DFT results

formula  case  method  remark  closest Cl–Zr contact distance to the surface [Å]  longest Cl–Zr bond length to the surface [Å]  vertical offset Δz from the highest non-H atom of the pre-adsorption surface [Å]
bare monoclinic ZrO2(-111)  Cl atom (bonded to 3 Zr of the surface) of the adsorbed product of the step SiCl3* → SiCl2* + Cl* (earlier: Si2Cl6 dissociates at its bond to SiCl3; SiCl3 = trichlorosilyl), coverage 0.75 per nm²  r2SCAN+rVV10  the product may have lower forms  2.62  2.99  0.4